Computed values

Compound	Space group	System	Method	Remark	Result
LaPdZn2Si(010) surface	Imm2	8.6 Å thin film	r²SCAN	-	work function 3.47 eV
CuBiSF2(110) surface	Cmcm	11.0 Å thin film	AM05	doubtful: it includes the strain energy of another functional's geometry	surface formation energy 0.39 J/m2